First-principles data

Task: estimate the HSE06 result for Pd<sub>4</sub>AuSnAs<sub>2</sub> [Immm] (remark: doubtful: the cell and its end members may not have kept one structure).
Answer: energy of mixing from Au5SnAs2 and Pd5SnAs2 in the Immm structure -3.263 meV/atom